[DFT-r2SCAN] tetragonal CaCuF4 (calcium copper fluoride) (space group I4/mcm, #140): max. phonon frequency = 560 1/cm, highest longitudinal-optic mode frequency at the Brillouin zone centre = 560 1/cm, average phonon frequency = 269 1/cm, Debye temperature θD from the average phonon frequency = 515 K, largest frequency gap in the phonon band structure = 41 1/cm, E_ZPE = 50.0 meV/atom